Computed values

| Compound | Symmetry | Case | Functional | Remark | Substitution energy [eV] |
|---|---|---|---|---|---|
| orthorhombic perovskite scandium orthoaluminate | - | Se substitutional on O (site 2 of 2), 1/24 substitution | r²SCAN+D3(BJ) | doubtful: the cell isn't fully relaxed | 7.8 |
| Ag2CuSiS4 | I-4 | Al substituting for Si, 1 in 4 | PET-OMat-S (machine-learned potential) | - | -0.2 |
| Li2MgCdBi2 | P-4m2 | Be substituting for Mg, 1 in 4 | r²SCAN+D3(BJ) | - | 1.7 |
| KNbO3 | Pm | La substituting for K, 1 in 6 | r²SCAN-L | doubtful: it includes the strain energy of another functional's geometry | -3.3 |
| AlGa₂La₄ | R3̄m, no. 166 | Tl substitutional on Ga, 1/8 substitution | HSE06 | - | 0.2 |
| strontium metasilicate | Pm3̄m, no. 221 | Ge substitutional on Si, 1/8 substitution | rVV10 | doubtful: it includes the strain energy of another functional's geometry | 2.8 |
| B₂CrTa₂ | P4/mbm, no. 127 | Ti substitutional on Cr, 1/6 substitution | HSE06 | - | -0.4 |
| In₂Ni₄Sr | I4/mcm, no. 140 | Al substitutional on In, 1/8 substitution | r2SCAN | - | -0.5 |
| As₃Sr₂Zn₂ | C2/m, no. 12 | Hg substitutional on Zn (site 1 of 2), 1/12 substitution | r²SCAN+D3(BJ) | - | 0.7 |
| Ba4SbSe2Br | I4/mmm | S substituting for Se, 1 in 8 | r2SCAN | - | 0.1 |
| ordered HfSe₁.₅Te₀.₅ | P3m1, no. 156 | As substitutional on Te (site 1 of 2), 1/8 substitution | r²SCAN+D3(BJ) | - | 1.0 |
| Bi₂LaO₆Sc | R3, no. 146 | N substitutional on O (site 2 of 2), 1/24 substitution | r2SCAN | doubtful: the cell isn't fully relaxed | 4.5 |
| B11 AuTi | - | Pt substitutional on Ti, 1/16 substitution | PBEsol | - | 0.4 |
| CdHg₅SeTe₅ | P1, no. 1 | I substitutional on Te (site 1 of 5), 1/10 substitution | r²SCAN+D4 | doubtful: it includes the strain energy of another functional's geometry | -0.1 |
| Cu3Au-type Cu₃Pd | - | Nb substitutional on Cu, 1/24 substitution | r2SCAN | - | 0.0 |
| TiMo3S5Se3 | Cm | Sb substituting for Mo (site 3 of 3), 1 in 6 | HSE06+D3(BJ) | - | 4.2 |